{"formula": "ZrGe2", "sg": "Cmcm", "case": "r2SCAN structure, axes c < a < b", "xc": "r2SCAN+SOC + Boltzmann transport with a constant relaxation time", "remark": "the same calculation in r2SCAN missed its lab check on Hall coefficients for a constant mean free path; so anisotropic that a polycrystal's value can lie far from the mean", "ordinary weak-field Hall coefficient at 295 K (negative if electron-like) (field along a) [×10⁻¹⁰ m³/C]": -28.7, "ordinary weak-field Hall coefficient at 295 K (negative if electron-like) (field along b) [×10⁻¹⁰ m³/C]": -2.83, "ordinary weak-field Hall coefficient at 295 K (negative if electron-like) (field along c) [×10⁻¹⁰ m³/C]": -32.0, "ordinary weak-field Hall coefficient at 295 K (negative if electron-like) (averaged over directions) [×10⁻¹⁰ m³/C]": -21.2}
{"formula": "SrPtSb", "sg": "P-6m2", "xc": "RPBE + Boltzmann transport with electron-phonon scattering", "remark": "the same calculation in r2SCAN missed its lab check on Hall coefficients for a constant mean free path; without dispersion, so weakly bound layers or chains may lie too far apart; so anisotropic that a polycrystal's value can lie far from the mean", "ordinary weak-field Hall coefficient at 295 K (negative if electron-like) (field along a) [×10⁻¹⁰ m³/C]": 2.59, "ordinary weak-field Hall coefficient at 295 K (negative if electron-like) (field along c) [×10⁻¹⁰ m³/C]": 5.51, "ordinary weak-field Hall coefficient at 295 K (negative if electron-like) (averaged over directions) [×10⁻¹⁰ m³/C]": 3.56, "phonon-limited Hall mobility at 295 K (from the means over directions) [cm²/(V s)]": 12}
{"formula": "Au₅Rb", "sg": "#191", "case": "relaxed using the r2SCAN functional", "xc": "r2SCAN+SOC + Boltzmann transport with a constant mean free path", "remark": "the same calculation in r2SCAN missed its lab check; a component's sign depends on the scattering that is assumed", "ordinary weak-field Hall coefficient at 295 K (negative if electron-like) (field along a) [×10⁻¹⁰ m³/C]": -0.288, "ordinary weak-field Hall coefficient at 295 K (negative if electron-like) (field along c) [×10⁻¹⁰ m³/C]": -2.95, "ordinary weak-field Hall coefficient at 295 K (negative if electron-like) (averaged over directions) [×10⁻¹⁰ m³/C]": -1.18}
{"formula": "InTe", "sg": "#225", "case": "relaxed using the r2SCAN functional", "xc": "r2SCAN + Boltzmann transport with a constant relaxation time", "remark": "this method missed its lab check on Hall coefficients for a constant mean free path; without dispersion, so weakly bound layers or chains may lie too far apart", "ordinary weak-field Hall coefficient at 295 K (negative if electron-like) [×10⁻¹⁰ m³/C]": -3.77}
{"formula": "RhMg₂", "sg": "#139", "case": "relaxed using the r2SCAN functional", "xc": "PBEsol + Boltzmann transport with a constant relaxation time", "remark": "the same calculation in r2SCAN missed its lab check on Hall coefficients for a constant mean free path", "ordinary weak-field Hall coefficient at 295 K (negative if electron-like) (field along a) [×10⁻¹⁰ m³/C]": -0.008, "ordinary weak-field Hall coefficient at 295 K (negative if electron-like) (field along c) [×10⁻¹⁰ m³/C]": 2.01, "ordinary weak-field Hall coefficient at 295 K (negative if electron-like) (averaged over directions) [×10⁻¹⁰ m³/C]": 0.666}
{"formula": "Os₄LaB₄", "sg": "#86", "case": "relaxed using the r2SCAN functional", "xc": "PBEsol + Boltzmann transport with a constant mean free path", "remark": "the same calculation in r2SCAN missed its lab check", "ordinary weak-field Hall coefficient at 295 K (negative if electron-like) (field along a) [×10⁻¹⁰ m³/C]": 3.84, "ordinary weak-field Hall coefficient at 295 K (negative if electron-like) (field along c) [×10⁻¹⁰ m³/C]": 1.59, "ordinary weak-field Hall coefficient at 295 K (negative if electron-like) (averaged over directions) [×10⁻¹⁰ m³/C]": 3.09}
{"formula": "Hg₃La", "sg": "#194", "case": "relaxed using the r2SCAN functional", "xc": "HSE06 + Boltzmann transport with a constant mean free path", "remark": "the same calculation in r2SCAN missed its lab check; the mean Hall coefficient's sign depends on the scattering that is assumed", "ordinary weak-field Hall coefficient at 295 K (negative if electron-like) (field along a) [×10⁻¹⁰ m³/C]": -0.969, "ordinary weak-field Hall coefficient at 295 K (negative if electron-like) (field along c) [×10⁻¹⁰ m³/C]": 2.80, "ordinary weak-field Hall coefficient at 295 K (negative if electron-like) (averaged over directions) [×10⁻¹⁰ m³/C]": 0.287}
{"formula": "Ta6Ga5", "sg": "P63/mmc", "case": "r2SCAN structure", "xc": "HSE06 + Boltzmann transport with a constant mean free path", "remark": "the same calculation in r2SCAN missed its lab check", "ordinary weak-field Hall coefficient at 295 K (negative if electron-like) (field along a) [×10⁻¹⁰ m³/C]": 6.80, "ordinary weak-field Hall coefficient at 295 K (negative if electron-like) (field along c) [×10⁻¹⁰ m³/C]": 7.10, "ordinary weak-field Hall coefficient at 295 K (negative if electron-like) (averaged over directions) [×10⁻¹⁰ m³/C]": 6.90}
{"formula": "BiAuCa", "sg": "#186", "case": "relaxed using the r2SCAN functional", "xc": "HSE06 + Boltzmann transport with a constant relaxation time", "remark": "the same calculation in r2SCAN missed its lab check on Hall coefficients for a constant mean free path; without dispersion, so weakly bound layers or chains may lie too far apart; its Fermi surface is small, so slight doping could change this greatly; the mean Hall coefficient's sign depends on the scattering that is assumed; so anisotropic that a polycrystal's value can lie far from the mean", "ordinary weak-field Hall coefficient at 295 K (negative if electron-like) (field along a) [×10⁻¹⁰ m³/C]": 45.2, "ordinary weak-field Hall coefficient at 295 K (negative if electron-like) (field along c) [×10⁻¹⁰ m³/C]": -215, "ordinary weak-field Hall coefficient at 295 K (negative if electron-like) (averaged over directions) [×10⁻¹⁰ m³/C]": -41.4}
{"formula": "Pt₅Ti₃", "sg": "#72", "case": "relaxed using the r2SCAN functional, a the shortest axis and b the longest", "xc": "HSE06 + Boltzmann transport with a constant relaxation time", "remark": "the same calculation in r2SCAN missed its lab check on Hall coefficients for a constant mean free path", "ordinary weak-field Hall coefficient at 295 K (negative if electron-like) (field along a) [×10⁻¹⁰ m³/C]": 1.65, "ordinary weak-field Hall coefficient at 295 K (negative if electron-like) (field along b) [×10⁻¹⁰ m³/C]": 1.72, "ordinary weak-field Hall coefficient at 295 K (negative if electron-like) (field along c) [×10⁻¹⁰ m³/C]": 5.49, "ordinary weak-field Hall coefficient at 295 K (negative if electron-like) (averaged over directions) [×10⁻¹⁰ m³/C]": 2.95}
{"formula": "Pd₃Ti₂", "sg": "#63", "case": "DFT structure at the r2SCAN level, a axis longest and c shortest", "xc": "HSE06 + Boltzmann transport with a constant mean free path", "remark": "the same calculation in r2SCAN missed its lab check; the mean Hall coefficient's sign depends on the scattering that is assumed", "ordinary weak-field Hall coefficient at 295 K (negative if electron-like) (field along a) [×10⁻¹⁰ m³/C]": 0.531, "ordinary weak-field Hall coefficient at 295 K (negative if electron-like) (field along b) [×10⁻¹⁰ m³/C]": 5.53, "ordinary weak-field Hall coefficient at 295 K (negative if electron-like) (field along c) [×10⁻¹⁰ m³/C]": 1.88, "ordinary weak-field Hall coefficient at 295 K (negative if electron-like) (averaged over directions) [×10⁻¹⁰ m³/C]": 2.65}
{"formula": "Bi₃Ni", "sg": "#62", "case": "DFT-r2SCAN optimised structure, b0 < a0 < c0", "xc": "PBEsol + Boltzmann transport with a constant relaxation time", "remark": "the same calculation in r2SCAN missed its lab check on Hall coefficients for a constant mean free path; without dispersion, so weakly bound layers or chains may lie too far apart; a component's sign depends on the scattering that is assumed; so anisotropic that a polycrystal's value can lie far from the mean", "ordinary weak-field Hall coefficient at 295 K (negative if electron-like) (field along a) [×10⁻¹⁰ m³/C]": 2.47, "ordinary weak-field Hall coefficient at 295 K (negative if electron-like) (field along b) [×10⁻¹⁰ m³/C]": -3.61, "ordinary weak-field Hall coefficient at 295 K (negative if electron-like) (field along c) [×10⁻¹⁰ m³/C]": 2.52, "ordinary weak-field Hall coefficient at 295 K (negative if electron-like) (averaged over directions) [×10⁻¹⁰ m³/C]": 0.457}
{"formula": "L12 AgPt₃", "sg": "#221", "case": "relaxed using the r2SCAN functional", "xc": "r2SCAN+SOC + Boltzmann transport with a constant relaxation time", "remark": "the same calculation in r2SCAN missed its lab check on Hall coefficients for a constant mean free path", "ordinary weak-field Hall coefficient at 295 K (negative if electron-like) [×10⁻¹⁰ m³/C]": -0.650}
{"formula": "LaNi2Sn2", "sg": "I4/mmm", "case": "r2SCAN structure", "xc": "LAK + Boltzmann transport with a constant mean free path", "remark": "the same calculation in r2SCAN missed its lab check", "ordinary weak-field Hall coefficient at 295 K (negative if electron-like) (field along a) [×10⁻¹⁰ m³/C]": 2.42, "ordinary weak-field Hall coefficient at 295 K (negative if electron-like) (field along c) [×10⁻¹⁰ m³/C]": 0.224, "ordinary weak-field Hall coefficient at 295 K (negative if electron-like) (averaged over directions) [×10⁻¹⁰ m³/C]": 1.69}
{"formula": "B11 AgZr", "sg": "#129", "case": "relaxed using the r2SCAN functional", "xc": "LAK + Boltzmann transport with a constant relaxation time", "remark": "the same calculation in r2SCAN missed its lab check on Hall coefficients for a constant mean free path; a component's sign depends on the scattering that is assumed", "ordinary weak-field Hall coefficient at 295 K (negative if electron-like) (field along a) [×10⁻¹⁰ m³/C]": 0.751, "ordinary weak-field Hall coefficient at 295 K (negative if electron-like) (field along c) [×10⁻¹⁰ m³/C]": 1.16, "ordinary weak-field Hall coefficient at 295 K (negative if electron-like) (averaged over directions) [×10⁻¹⁰ m³/C]": 0.889}
{"formula": "RbAu3Ga2", "sg": "Pnma", "case": "r2SCAN structure, axes b < c < a", "xc": "PBEsol + Boltzmann transport with a constant relaxation time", "remark": "the same calculation in r2SCAN missed its lab check on Hall coefficients for a constant mean free path; so anisotropic that a polycrystal's value can lie far from the mean", "ordinary weak-field Hall coefficient at 295 K (negative if electron-like) (field along a) [×10⁻¹⁰ m³/C]": -1.31, "ordinary weak-field Hall coefficient at 295 K (negative if electron-like) (field along b) [×10⁻¹⁰ m³/C]": 22.9, "ordinary weak-field Hall coefficient at 295 K (negative if electron-like) (field along c) [×10⁻¹⁰ m³/C]": 3.75, "ordinary weak-field Hall coefficient at 295 K (negative if electron-like) (averaged over directions) [×10⁻¹⁰ m³/C]": 8.45}